Calculated properties

| Formula | System | Theory | Result |
|---|---|---|---|
| isolated neutral Be–Cs diatomic system | lowest unrestricted SCF solution located | scalar-relativistic r2SCAN | net unpaired electron count at an internuclear distance of 1.5 Å 3; net unpaired electron count at an internuclear distance of 1.6 Å 3; net unpaired electron count at an internuclear distance of 1.8 Å 3; net unpaired electron count at an internuclear distance of 2 Å 3; net unpaired electron count at an internuclear distance of 2.2 Å 1; net unpaired electron count at an internuclear distance of 2.4 Å 1 |
| isolated neutral V–Pd diatomic system | lowest unrestricted SCF solution located | scalar-relativistic r2SCAN | net unpaired electron count at an internuclear distance of 0.6 Å 3; net unpaired electron count at an internuclear distance of 0.7 Å 3; net unpaired electron count at an internuclear distance of 0.8 Å 3; net unpaired electron count at an internuclear distance of 0.9 Å 3; net unpaired electron count at an internuclear distance of 1 Å 3; net unpaired electron count at an internuclear distance of 1.1 Å 3 |